ωB97M-V//ωB97X-D3(BJ) predicts that the gas-phase dissociative electron attachment e⁻ + CrO2(OEt)2 → CrO(OEt)2⁻ + O (remark: not checked against measurements; the double hybrid and the other functionals disagree) has a thermochemical threshold energy at 0 K of 2.27 eV. CCSD(T)//ωB97X-D3(BJ) gives the gas-phase dissociative ionization e⁻ + TaCl4(SMe) → TaCl4⁺ + SMe + 2 e⁻ (remark: not checked against measurements) a thermochemical threshold energy at 0 K of 9.92 eV. r²SCAN-D4//ωB97X-D3(BJ) gives the gas-phase dissociative electron attachment e⁻ + Cr(CO)4(OH2) → Cr(CO)3(OH2)⁻ + CO (remark: not checked against measurements; the double hybrid and the other functionals disagree; a ground state's spin is unsure) a thermochemical threshold energy at 0 K of 0.74 eV. B2GP-PLYP-D3(BJ)//ωB97X-D3(BJ) gives the gas-phase dissociative electron attachment e⁻ + SbCl2(NEtMe) → SbCl(NEtMe)⁻ + Cl (remark: not checked against measurements) a thermochemical threshold energy at 0 K of 1.97 eV. PBE0-D3(BJ)//ωB97X-D3(BJ) predicts that the gas-phase dissociative ionization e⁻ + AlH(SMe) → AlH + SMe⁺ (rearranged) + 2 e⁻ (remark: not checked against measurements) has a thermochemical threshold energy at 0 K of 10.52 eV. ωB97M-V//ωB97X-D3(BJ) gives the gas-phase dissociative ionization e⁻ + MoO2H(iPr-amd) → MoO2(iPr-amd)⁺ + H + 2 e⁻ (iPr-amd: N,N'-diisopropylacetamidinato) (remark: not checked against measurements) a thermochemical threshold energy at 0 K of 9.57 eV. CCSD(T)//ωB97X-D3(BJ) gives Ta(NH<sub>2</sub>)<sub>4</sub>⁻ formation through loss of neutral NH<sub>2</sub> in DEA to gaseous Ta(NH<sub>2</sub>)<sub>5</sub> (remark: not checked against measurements) a thermochemical threshold energy at 0 K of 3.63 eV. PBE0-D3(BJ)//ωB97X-D3(BJ) predicts that the gas-phase dissociative electron attachment e⁻ + CoCp(C4H6) → CoCp⁻ + 1,3-C4H6 (ligand: butadiene) (remark: not checked against measurements; a structure keeps a stray imaginary mode) has a thermochemical threshold energy at 0 K of 1.52 eV.